First-principles data

Task: estimate the HSE06 result for monoclinic AlNbO4 (element: Li).
Answer: average binding energy Eb of Li inserted into the lattice voids 0.90 eV, average lithium insertion voltage 0.90 V, ΔV/V0 on Li insertion 5.2 %, E_hull of the Li-filled phase (that phase excluded from the hull) 137 meV/atom and computed bandgap of the Li-filled structure 1.30 eV

Q: What does HSE06 give for CaCu2O4 (I41/a) (element: Li)?
A: The average binding energy Eb of Li inserted into the lattice voids is 2.24 eV, the average lithium insertion voltage is 2.24 V, the ΔV/V0 on Li insertion is 64.7 % and the computed bandgap of the Li-filled structure is 2.95 eV.